DFT results

| Crystal | System | Functional | Remark | Initial-state O 1s core-level binding energy shift relative to the O average in the defect-free film [eV] | Initial-state contribution to the O 1s binding energy shift, referenced to the same atom with no defect present [eV] |
|---|---|---|---|---|---|
| InGaZnO₄ quenched into the amorphous state at 270 K ps⁻¹ | O atom (bonded to 1 In, 1 Ga and 1 Zn; 2.95 Å from the defect) at interstitial H (charge -1; as H on metal; nearest metals In at 1.7 Å, Zn at 3.0 Å, Ga at 3.2 Å, Zn at 3.4 Å and Zn at 3.5 Å) | DFT (r2SCAN) | not checked against measurements; a learned potential made the glass; usually not the lowest form at this charge; without the cell's charged background, about 0.2 eV higher per unit of positive charge; with the core hole its sign may differ | -0.24 | -0.33 |